Computed values

r²SCAN+rVV10 run on one H adatom on unpassivated Si(100) with buckled Si–Si dimers in a p(2×2) arrangement finished: distance to the nearest Si atom (at the easiest hop's saddle) = 1.81 Å, height above the clean surface's outermost atom (at the easiest hop's saddle) = 0.85 Å, magnitude of its Hirshfeld spin moment (at the easiest hop's saddle) = 0.00 μB